Calculated properties

Formula & Space group & Theory & Bulk modulus B [GPa] \\
\hline
Nb5Pd4Si4 & I4/m & r2SCAN & 200 \\
PtBe$_{5}$ intermetallic & F$\bar{4}$3m, #216 & r2SCAN & 174 \\